We ran transition-state theory on rev-vdW-DF2//r2SCAN+rVV10 on the reaction Ru(EtCp)(C7H8)* + H2 → RuH(C7H8)* + EtCpH on wurtzite CoO(0001) with 5.7 bridging OH per nm² (a model of cobalt's native oxide), carrying the product of Ru(EtCp)2 → C14H17Ru* + H* (by C-H scission, and then H2O leaves to the gas, taking the surface's OH with it) (surface cell area 1.40 nm², p = 10 Pa) (remark: not checked against measurements; other bonds change too; the precursor's own reaction is doubtful; this method nearly closes the oxide's gap) and found that its Ea,des of the gaseous product at 250 °C (Arrhenius) is 0.69 eV and its log10(k_des/s⁻¹) of the gaseous product at 250 °C is 10.9.
When the reaction Mo(MeCp)(CO)2(NO) → Mo(MeCp)(CO)(NO)* + CO (Mo(MeCp)(CO)2(NO) = dicarbonyl(methylcyclopentadienyl)(nitrosyl)molybdenum) on amorphous WO3 surface bearing 4.1 OH groups per square nanometer, a model of the native oxide on W metal (1.46 nm² supercell) is calculated with rev-vdW-DF2//r2SCAN+rVV10 (remark: r2SCAN+rVV10 missed its lab check on barriers; a lower path may exist; one patch of a glass that a learned potential made), the ETS − EIS, with the adsorbed state as initial state (IS) is 1.40 eV and the ΔETS (vs. separated reactants) is 0.65 eV.
We ran transition-state theory on r2SCAN+rVV10 on the reaction Ir(acac)3 → C15H20IrO6* + H* (by C-H scission; Ir(acac)3 = tris(acetylacetonato)iridium) at a full inhibitor layer of (dimethylamino)trimethylsilane (bound by SiMe3(NMe2) → SiC5H14N* + ½ H2; 1.9 per nm²), less one molecule per cell, on clean ruthenium (0001) surface (surface cell area 1.57 nm², p = 10 Pa) (remark: not checked against measurements; with estimated vibrations) and found that its Arrhenius activation energy at 250 °C, relative to the adsorbed state is 0.04 eV, its log10 of the frequency factor for reaction of the adsorbed molecule in s⁻¹ at 250 °C is 13.1, its log10[k(250 °C)/s⁻¹] for the adsorbed precursor state reacting is 12.7, its log10 of the rate constant of the reverse reaction in s⁻¹ at 250 °C is 9.4 and its log10 of the reaction probability at 250 °C is 0.0.
We ran rev-vdW-DF2//r2SCAN+rVV10 on the reaction [C4H9S]* + CoCp2 → C5H5* + [C4H9S]Co(C5H5) (CoCp2 = bis(cyclopentadienyl)cobalt) at a full inhibitor layer of butanethiol (bound by BuSH → C4H9S* + ½ H2; 6.1 per nm²), less one molecule per cell, on clean cobalt (0001) surface (1.47 nm² supercell) (remark: not checked against measurements; a structure isn't fully relaxed; an inhibitor lifts off the surface, over an unknown barrier; from a constrained structure, not a true saddle; its electronic state is in doubt) and found that its ΔETS (vs. separated reactants) is 2.32 eV and its ETS − EIS, with the adsorbed state as initial state (IS) is 2.75 eV.
We ran r2SCAN+rVV10 on the reaction C7H5O2* + H* → PhCOOH at a full inhibitor layer of benzoic acid (bound by PhCOOH + OH* → C7H5O2* + H2O; 0.7 per nm²) on methylated amorphous SiO2 with 2.8 Si-CH3/nm² and 1.4 OH/nm² (model of SiOCH) (1.45 nm² supercell) (remark: one patch of a glass that a learned potential made; the saddle may be that of another motion; the slab may have a lower form) and found that its H–O separation at the saddle point for the bond that forms is 3.42 angstrom, its O–Si separation at the saddle point for the bond that forms is 3.81 angstrom, its O–H separation at the saddle point for the bond that breaks is 0.97 angstrom, its O–Si separation at the saddle point for the bond that breaks is 2.06 angstrom and its minimum possible magnitude of the transition state's imaginary frequency is 141 1/cm.
When a full inhibitor layer of (tert-butyl)(dimethylamino)dimethylsilane (bound by SiMe2(tBu)(NMe2) → SiC8H20N* + ½ H2) on clean tungsten (110) surface (inhibitor coverage 2.0 nm⁻² (molecules), 1.48 nm² cell) is calculated with r2SCAN+rVV10 (remark: its electronic state is in doubt), the workfunction is 3.08 eV.
We ran r2SCAN+rVV10 on the reaction Ru(dmbd)(CO)2* + H2 → Ru(dmbd)(CO)(H2)* + CO on amorphous MoO3 with 4.1 OH per nm² (a model of molybdenum's native oxide), carrying the product of Ru(dmbd)(CO)3 → Ru(dmbd)(CO)2* + CO (1.46 nm² cell) (remark: not checked against measurements; from a constrained structure, not a true saddle; its electronic state is in doubt; one patch of a glass that a learned potential made; the precursor's own reaction is doubtful) and found that its ETS − EIS, with the adsorbed state as initial state (IS) is 1.20 eV and its ΔETS (vs. separated reactants) is 1.06 eV.
We ran optB88-vdW//r2SCAN+rVV10 on Si2Cl6 adsorbed on a full inhibitor layer of aniline (bound by aniline → C6H6N* + ½ H2; 4.5 per nm²), less one molecule per cell, on TiN(100) (clean surface) (1.78 nm² supercell) (remark: not checked against measurements; it binds more strongly between the inhibitors) and found that its energy change on adsorption of the intact molecule (negative if bound) is -0.73 eV.
We ran transition-state theory on rev-vdW-DF2//r2SCAN+rVV10 on the reaction Mo(cht)(CO)3 → MoC10H8O3* (in which its C bonds to the surface's N; Mo(cht)(CO)3 = tricarbonyl(cycloheptatriene)molybdenum) on bare cubic TaN(100), distorted (surface cell area 1.54 nm², p = 10 Pa) (remark: this method missed its lab check on sticking probabilities; a structure isn't fully relaxed; its electronic state is in doubt; the adsorbed molecule has a nearly broken bond; the ideal slab's distortion is peculiar to this cell; with estimated vibrations) and found that its log10[k(250 °C)/s⁻¹] for the adsorbed precursor state reacting is -1.6.
We ran r2SCAN+rVV10 on the reaction MoOCl3* + H2 → MoHCl3(OH)* on amorphous Ta2O5 with 4.7 OH per square nanometre, following O-H* + MoOCl4 → O-MoOCl3* + HCl (1.27 nm² supercell) (remark: not checked against measurements; one patch of a glass that a learned potential made; the precursor's own reaction is doubtful; the slab has a lower form) and found that its ETS − EIS, with the adsorbed state as initial state (IS) is 1.89 eV, its ΔETS (vs. separated reactants) is 1.81 eV and its reaction energy before product desorption, relative to the separated reactants, with the surface annealed is 0.53 eV.
When the reaction MoOCl4 → MoOCl3* + Cl* on amorphous HfO2 surface with an OH density of 6.7 nm⁻² (1.19 nm² supercell) is calculated with optB88-vdW//r2SCAN+rVV10 (remark: r2SCAN+rVV10 missed its lab check on barriers; a lower path may exist; a proton moves first, over the path's highest saddle; one patch of a glass that a learned potential made), the transition-state energy of a proton's move on adsorption (relative to the separated reactants) is -0.47 eV.
When the reaction Ge-H* + SiH3Cl → Ge-SiH3* + HCl on Si0.5Ge0.5(100)-2×1 surface with one hydrogen atom bonded to each end of every dimer (surface cell area 1.22 nm², p = 10 Pa) is calculated with transition-state theory on HSE06-D3(BJ)//r2SCAN+rVV10 (remark: r2SCAN+rVV10 missed its lab check on sticking probabilities; one random arrangement of the alloy; with estimated vibrations), the log10 of net reaction events per site per second at 150 °C, disregarding competing reactions is -14.6, the log10 of net reaction events per site per second at 250 °C, disregarding competing reactions is -11.5, the log10 of net reaction events per site per second at 350 °C, disregarding competing reactions is -9.3 and the log10 of net reaction events per site per second at 450 °C, disregarding competing reactions is -7.8.